Simulation summary

1. Sr2Ca5Ni2 (Cmce, no. 64): DFT (r2SCAN) closest Ni–Ni contact distance 2.34 Å, nearest-neighbour bond length d(Ca–Ni) 2.95 Å, closest Sr–Sr contact distance 3.96 Å
2. MnRh4CuAl2 (P4/mmm, no. 123): DFT (r2SCAN) fractional change in magnetic moment per fractional change in volume 0.54, incompressibility K 204 GPa
3. MnPd12Cu6 (R-3, no. 148): DFT (r2SCAN) shear modulus μ 49.4 GPa, Young's modulus E 135 GPa, Poisson's ratio (μ) 0.37, calculated density 10.8 g/cm3, incompressibility K 172 GPa, elastic anisotropy index Aᵁ 2.1
4. CaSb3 (C2/m): r2SCAN+rVV10 ρλ along the worst axis 132 ×10⁻¹⁶ Ω m²
5. Sr2OsN4 (P2_1/m, no. 11): r2SCAN shifted to the HSE06 gap nb(589 nm) 2.46, refractive index at 589 nm for light polarized nearly perpendicular to the ab plane 2.53, refractive index at 589 nm in a direction 9° from the a axis 2.57
6. ZnPuCl6 (P-31m, no. 162): r2SCAN+rVV10 mean Bader basin volume V_Bader of Zn 10.2 Å³, mean Bader basin volume V_Bader of Pu 18.2 Å³, mean Bader basin volume V_Bader of Cl 30.9 Å³
7. BaLa4Sb5 (Immm, no. 71): r2SCAN+rVV10 Im ε_inter at ħω = 0.5 eV 12, Im ε_inter at ħω = 0.75 eV 9.3, Im ε_inter at ħω = 1 eV 9.6, Im ε_inter at ħω = 1.25 eV 9.1, Im ε_inter at ħω = 1.5 eV 8.2, Im ε_inter at ħω = 2 eV 6.9
8. Y3VO7 (C222_1, no. 20): hybrid DFT (HSE06) calculated min. direct gap 3.03 eV, calculated band-gap energy (incl. SOC) 2.93 eV
9. Ba(VO)2(AsO4)2 (Cc, no. 9): r2SCAN+U b-axis electron effective mass 5.2 m₀, electron effective mass along a direction 16° from [100] 11 m₀, electron effective mass in a direction tilted 16 degrees from the perpendicular to the ab plane 18 m₀
10. NiRu3Ga4 (Pmmm, no. 47): DFT (r2SCAN) shear modulus μ 100 GPa, Young's modulus E 260 GPa, Poisson's ratio (μ) 0.29, calculated density 10.1 g/cm3, incompressibility K 211 GPa, elastic anisotropy index Aᵁ 0.07
11. TlCeAlS4 (P2_1/m, no. 11): hybrid DFT (HSE06) calculated min. direct gap 1.37 eV, calculated band-gap energy (incl. SOC) 1.26 eV, calculated lowest direct bandgap including spin-orbit interaction 1.26 eV
12. La2O2(O2) (Immm): DFT (r2SCAN) electron effective mass along a 1.0 m₀, me* along c 2.3 m₀, b-axis electron effective mass 3.4 m₀
13. Rb3TaH8 (C2/c, no. 15): r2SCAN with spin–orbit coupling magnitude of the valence-band spin splitting 0.00 meV, valence-band spin-splitting coefficient α 0.00 eV Å, conduction band spin-splitting energy 0.00 meV, coefficient α of the linear-in-k spin splitting in the conduction band 0.00 eV Å
14. Ba2IrSi (P-3m1): DFT (r2SCAN) electron occupation of the 5p subshell per barium atom 6.0, mean energy of the filled barium 5p states measured from the Fermi level -14.20 eV, electron occupation of the 5d subshell per iridium atom 8.5, mean energy of the filled iridium 5d states measured from the Fermi level -2.49 eV, electron occupation of the 3p subshell per silicon atom 3.5, mean energy of the filled silicon 3p states measured from the Fermi level -2.54 eV
15. ZrGaSb (Fdd2): DFT (r2SCAN) formation energy per atom -0.6 eV/atom
16. CaNiCu2 (R3m, no. 160): DFT (r2SCAN) Ca 3d partial density of states at the Fermi level per eV per Ca atom 0.25, Ni 3d partial density of states at the Fermi level per eV per Ni atom 0.57, Cu 3d partial density of states at the Fermi level per eV per Cu atom 0.11